According to HSE06, CdBAsO$_5$ (P3$_1$21, No. 152) (using the CaBAsO$_5$ cell parameters) has a computed lowest direct bandgap of 3.166 eV. At the HSE06+D3 level, boron monoselenide (R-3m, No. 166) (pressure: 2 GPa) shows a computed lowest direct bandgap of 3.925 eV and a harmonic average of the effective mass of holes over crystal directions of 0.476 m_0.